When lanthanum impurity atoms dissolved in molybdenum disilicide in I4/mmm (Δμi ≤ 0 and vacancy E_f ≥ 0 as the only bounds on the rich limits, no limits from other compounds) is calculated with PBEsol on r2SCAN geometries (remark: the same calculation in r2SCAN missed its lab check; may not be converged with the cell's size; this route is in doubt), the activation energy for Si-vacancy-mediated diffusion at equilibrium under Mo-rich conditions, referenced to the most stable site is 1.27 eV and the equilibrium Ea for Si-vacancy-assisted diffusion from the ground-state site, Si-rich is 2.17 eV.

When calcium impurity atoms dissolved in rhodium silicide in Pnma (Δμi ≤ 0 and vacancy E_f ≥ 0 as the only bounds on the rich limits, no limits from other compounds) is calculated with PBEsol on r2SCAN geometries (remark: the same calculation in r2SCAN missed its lab check; this route is in doubt), the activation energy for Si-vacancy-mediated diffusion at equilibrium under Rh-rich conditions, referenced to the most stable site is 2.27 eV and the equilibrium Ea for Si-vacancy-assisted diffusion from the ground-state site, Si-rich is 5.22 eV.

When dissolved La in ZrSi2 in Cmcm (rich limits set by the pure elements or spontaneous vacancies, ignoring other compounds) is calculated with RPBE on r2SCAN geometries (remark: the same calculation in r2SCAN missed its lab check), the activation energy for Si-vacancy-mediated diffusion at equilibrium under Zr-rich conditions, referenced to the most stable site is 0.65 eV and the equilibrium Ea for Si-vacancy-assisted diffusion from the ground-state site, Si-rich is 3.97 eV.

When potassium impurity atoms dissolved in tantalum disilicide in P6222 (Δμi ≤ 0 and vacancy E_f ≥ 0 as the only bounds on the rich limits, no limits from other compounds) is calculated with r2SCAN (remark: this method missed its lab check), the activation energy for Si-vacancy-mediated diffusion at equilibrium under Ta-rich conditions, referenced to the most stable site is 1.76 eV and the equilibrium Ea for Si-vacancy-assisted diffusion from the ground-state site, Si-rich is 3.38 eV.

When dissolved Bi in TiSi2 in Fddd (rich limits set by the pure elements or spontaneous vacancies, ignoring other compounds) is calculated with r2SCAN (remark: this method missed its lab check), the activation energy for Si-vacancy-mediated diffusion at equilibrium under Ti-rich conditions, referenced to the most stable site is 2.11 eV and the equilibrium Ea for Si-vacancy-assisted diffusion from the ground-state site, Si-rich is 2.91 eV.

We ran RPBE on r2SCAN geometries on magnesium impurity atoms dissolved in niobium disilicide in P6222 (Δμi ≤ 0 and vacancy E_f ≥ 0 as the only bounds on the rich limits, no limits from other compounds) (remark: the same calculation in r2SCAN missed its lab check) and found that its activation energy for Si-vacancy-mediated diffusion at equilibrium under Nb-rich conditions, referenced to the most stable site is 2.24 eV and its equilibrium Ea for Si-vacancy-assisted diffusion from the ground-state site, Si-rich is 3.21 eV.